Within HSE06 with spin-orbit coupling where it matters, at 300 K, Cd9O2S7 (P-4m2) (carriers: electrons) is found to have a m*_DOS,e (HSE06) of 0.36 m0.